First-principles data

With HISS, we obtain for antiperovskite Cr3PtN a volume per atom of 11.0 Å^3/atom.